* Al₂PrZn₂ [I4/mmm]: DFT (r2SCAN) ΔH_f -0.50 eV atom⁻¹
* B₂Mg₂Rh₅V [P4/mbm]: DFT (r2SCAN) ΔH_f -0.59 eV atom⁻¹
* C₁₄H₁₂Fe₂N₂O₆ [P2₁/c]: r2SCAN+rVV10 ΔH_f -0.27 eV atom⁻¹
* CrIrTe [Cmcm]: r2SCAN+rVV10 ΔH_f -0.28 eV atom⁻¹
* InGa3 [Cmcm]: DFT (r2SCAN) ΔH_f 0.07 eV atom⁻¹
* C₁₂H₁₂Cl₄N₂O₂U [P-1]: r2SCAN+rVV10 ΔH_f -0.54 eV atom⁻¹
* Ga₄Hf₂Nb₃ [P2₁/c]: DFT (r2SCAN) ΔH_f -0.52 eV atom⁻¹
* AlGeV₆ [Pm-3]: DFT (r2SCAN) ΔH_f -0.28 eV atom⁻¹
* ScPtCuAu [I-4m2]: DFT (r2SCAN) ΔH_f -0.72 eV atom⁻¹
* F₂Li₃O₄V₂ [P2₁/m]: r2SCAN+U ΔH_f -2.68 eV atom⁻¹
* As₂BiCaO₈ [I-4]: DFT (r2SCAN) ΔH_f -1.69 eV atom⁻¹
* BaK₂O₇P₂ [R32]: DFT (r2SCAN) ΔH_f -2.64 eV atom⁻¹